{"compound": "C8H10F3N3O3", "space_group": "P-1", "method": "r2SCAN+rVV10", "shear modulus [GPa]": 4.7, "Young's modulus [GPa]": 12.6, "Poisson ratio": 0.34, "density [g/cm³]": 1.65, "hydrostatic bulk modulus [GPa]": 12.4, "universal anisotropy index": 3.9}
{"compound": "Sr2Ag7Sn intermetallic", "space_group": "P-4m2", "method": "r²SCAN", "shear modulus [GPa]": 10.4, "Young's modulus [GPa]": 29.4, "Poisson ratio": 0.41, "density [g/cm³]": 7.34, "hydrostatic bulk modulus [GPa]": 53.9, "universal anisotropy index": 1.2}
{"compound": "Y7Pt2Se2 (yttrium platinum selenide)", "space_group": "Imm2", "method": "r²SCAN", "shear modulus [GPa]": 34.3, "Young's modulus [GPa]": 88.3, "Poisson ratio": 0.29, "density [g/cm³]": 6.90, "hydrostatic bulk modulus [GPa]": 67.8, "universal anisotropy index": 0.31}
{"compound": "AgAu9In2 intermetallic", "space_group": "P4/mmm", "method": "r²SCAN", "shear modulus [GPa]": 14.7, "Young's modulus [GPa]": 42.6, "Poisson ratio": 0.45, "density [g/cm³]": 16.2, "hydrostatic bulk modulus [GPa]": 132, "universal anisotropy index": 0.69}
{"compound": "Hf2Co2Ir2ZnAl", "space_group": "P-4m2", "method": "r²SCAN", "shear modulus [GPa]": 77.6, "Young's modulus [GPa]": 205, "Poisson ratio": 0.32, "density [g/cm³]": 13.4, "hydrostatic bulk modulus [GPa]": 191, "universal anisotropy index": 0.67}
{"compound": "orthorhombic barium lead oxide", "method": "r²SCAN", "shear modulus [GPa]": 41.4, "Young's modulus [GPa]": 111, "Poisson ratio": 0.34, "density [g/cm³]": 8.26, "hydrostatic bulk modulus [GPa]": 118, "universal anisotropy index": 1.2, "experiment": "BaPbO3 (perovskite type): density 8.352 g/cm³ (X-ray cell volume)"}
{"compound": "Sr3BiO6 (strontium bismuth oxide)", "space_group": "R-3", "method": "r²SCAN", "shear modulus [GPa]": 25.6, "Young's modulus [GPa]": 69.7, "Poisson ratio": 0.36, "density [g/cm³]": 5.40, "hydrostatic bulk modulus [GPa]": 83.8, "universal anisotropy index": 0.10}
{"compound": "MgIr5Ga4 intermetallic", "space_group": "P4/mmm", "method": "r²SCAN", "shear modulus [GPa]": 96.2, "Young's modulus [GPa]": 252, "Poisson ratio": 0.31, "density [g/cm³]": 15, "hydrostatic bulk modulus [GPa]": 222, "universal anisotropy index": 0.03}